At the HSE06 ΔSCF on r2SCAN geometries level, an O atom (of a hydroxyl; neighbours Zn at 1.96 Å (which has 4 O), In at 2.13 Å (5 O); H at 0.966 Å; 0.97 Å from the defect) at interstitial H (charge +1; as a hydroxyl; nearest metals Zn at 2.5 Å, In at 2.7 Å, Ga at 3.2 Å, Ga at 3.4 Å and Zn at 3.5 Å) in a-InGaZnO4 (low density, 5.24 g/cc) (remark: a learned potential made the glass; without the cell's charged background, about 0.2 eV higher per unit of positive charge) shows a XPS chemical shift ΔEb of the O 1s level relative to its mean in the defect-free film of 1.58 eV.